First-principles data

MACE-MPA-0 (machine-learned potential) run on Ba2AsTaO6 in P4/mmm, tetragonal finished: formation energy = -2.62 eV/atom
r2SCAN run on sodium iron tin oxide NaFeSn2O6 in C2/c, monoclinic, spins ferromagnetic finished: lattice constant a = 11.51 Å, lattice constant b = 8.980 Å, lattice constant c = 5.778 Å, density = 4.946 g/cm³, mean distance to the nearest neighbour = 2.019 Å, β of the conventional cell = 112.1 °
r2SCAN run on ZnCdSSe in Pm, monoclinic, +2% uniaxial strain along [010], other dimensions held finished: electron effective mass = 0.14 m_e
SevenNet-0 (machine-learned potential) run on intermetallic HfMoNi in Imma, orthorhombic (remark: without LO-TO splitting) finished: highest zone-center phonon = 274 cm-1
WC run on PbSi4C5 in P3m1 finished: density of states within about 0.2 eV of the Fermi level = 0.041 states/eV per atom
PBE run on Ta3N5 in Cmcm, -1.2% biaxial strain in the (001) plane finished: theoretical smallest direct gap = 1.482 eV
PBE run on K2CaNI in P4/mmm finished: theoretical band gap = 0.00 eV
LDA run on GeC in F-43m, cubic, on the lattice of SiC finished: electron effective mass = 0.32 m_e
MACE-MPA-0 (machine-learned potential) run on GeTiCSn in P3m1, trigonal (remark: doubtful: it relaxed to a cell whose proportions differ from the given one's by over 8%) finished: bulk modulus = 75 GPa
PBEsol run on magnesium sulfide MgS in P63mc, hexagonal, at 4.5 GPa finished: lowest optical phonon at the zone centre (negative if imaginary) = 26.28 cm⁻¹, mean electronic relative permittivity = 4.142, long-wavelength refractive index (mean over directions) = 2.035, birefringence (extraordinary less ordinary index) = 0.007 [experiment: MgS (B1, Fm-3m) at ambient pressure: refractive index = 2.271 (at 589 nm); MgS (rock-salt, Fm-3m) at ambient pressure: electronic permittivity = 5.11]
HSE06@PBE run on Pb3Cd2Se5 in C2/m, +2% biaxial strain in the (001) plane finished: theoretical band gap = 0.93 eV
vdW-DF-C09 run on copper indium aluminum oxide Cu2InAlO4 in P-3m1, trigonal (remark: doubtful: it includes the strain energy of another functional's geometry) finished: formation energy = -1.69 eV/atom
LDA run on HfSiO4 in Fmmm, orthorhombic, +2.4% biaxial strain in the (100) plane (remark: doubtful) finished: electron effective mass = 1.24 m_e
PBE run on intermetallic RuNiBi2 in P-3m1, trigonal, -0.8% biaxial strain in the (0001) plane finished: lattice constant a = 4.126 Å, lattice constant c = 5.541 Å, density = 11.74 g/cm³, mean distance to the nearest neighbour = 2.749 Å, shortest distance from Ru to its first shell of neighbours = 2.769 Å, longest distance from Ru to its first shell of neighbours = 2.770 Å
rVV10 run on trigonal Te, -2.25% biaxial strain in the (0001) plane finished: theoretical band gap = 0.00 eV [experiment: unstrained Te (hexagonal, P3121): band gap = 0.33 eV]
PBEsol run on AgCdN in P-6m2 (remark: without LO-TO splitting) finished: highest zone-center phonon = 607 cm-1